DFT results

Within r2SCAN+rVV10, the reaction O-H* + O-Sn(iPr)(NMe2)2* → (O)2Sn(iPr)(NMe2)* + HNMe2 (later ligand exchange; following O-H* + Sn(iPr)(NMe2)3 → O-Sn(iPr)(NMe2)2* + HNMe2; the grafted Sn is bonded to one O of the surface) on a-SiO2 slab with a surface OH concentration of 4.1 per nm² (1.45 nm² supercell) (remark: one patch of a glass that a learned potential made) is found to have an E_HOMO (slab, vs. vacuum, before reaction) of -5.07 eV, a position of the initial slab's lowest empty electronic state relative to E_vac of -1.31 eV and a Δμ_z per cell at the TS relative to the surface before reaction (z along the outward normal) of 0.13 e Å.